{"formula": "NbTiC2", "sg": "P4/mmm", "xc": "WC", "density of states within about 0.2 eV of the Fermi level [states/eV per atom]": 0.325, "mean Fermi velocity [10⁵ m/s]": 6.209}
{"formula": "NbMo4", "sg": "R-3m", "xc": "SCAN", "density of states within about 0.2 eV of the Fermi level [states/eV per atom]": 0.465}